Calculated properties

We ran r²SCAN+U on Cu$_{20}$O$_{40}$As$_7$Se in P1, #1 (remark: the magnetic order is undecided) and found that its site magnetic moment (max.) is 0.71 μ_B, its μ$_{0M}$ is 0.13 T, its Fermi-level spin polarization magnitude is 99 % and its energy by which FM order is favored over the best competing order is -3 meV per magnetic atom.
We ran r²SCANh on Ti15RuS32 in R-3m (remark: the magnetic order is undecided) and found that its site magnetic moment (max.) is 0.70 μ_B and its μ$_{0M}$ is 0.02 T.
When Os$_2$KO$_6$ in P-1, #2 is calculated with r²SCAN+rVV10, the site magnetic moment (max.) is 0.41 μ_B, the μ$_{0M}$ is 0.00 T, the Fermi-level spin polarization magnitude is 0.00 % and the energy by which FM order is favored over the best competing order is -7 meV per magnetic atom.
We ran r2SCAN on L12 InNi$_3$ and found that its site magnetic moment (max.) is 0.36 μ_B, its μ$_{0M}$ is 0.21 T, its Fermi-level spin polarization magnitude is 65 % and its energy by which FM order is favored over the best competing order is 25 meV per magnetic atom.